Simulation summary

ordered Hf0.5Zr0.5O2 [No. 7], carbon–gallium complex (CO–GaHf), polar orthorhombic phase, Hf and Zr in alternate (001) planes, charge -3, on the O site with 2 Hf at 2.12 to 2.24 Å and 2 Zr at 2.15 to 2.26 Å, atom: Zr with 6 O at 2.11 to 2.30 Å and 1 C at 2.15 Å, 2.2 Å from the defect | PBEsol ΔSCF on r2SCAN geometries (remark: such values missed their lab check, which had only other elements) | Zr 3d binding energy shift with respect to the pristine bulk -1.59 eV
cubic Sc2O3 [Ia-3], Zr on Sc's site next to Zr on Sc's site, charge 0, on the Sc site with 6 O at 2.08 to 2.16 Å, atom: Zr with 6 O at 2.07 to 2.31 Å, part of the defect | r2SCAN ΔSCF (remark: such values missed their lab check, which had only other elements) | Zr 3d core-level shift with respect to Zr_Sc in the +1 charge state -1.54 eV | Zr 3d initial-state CLS vs. Zr_Sc (q = +1) -0.83 eV | final-state screening term in ΔEB(Zr 3d) relative to Zr_Sc(q = +1) -0.71 eV